Within GFN1-xTB (tight binding), Ge5Si7 (P3m1) is found to have a volume per atom of 23.0 Å³/atom.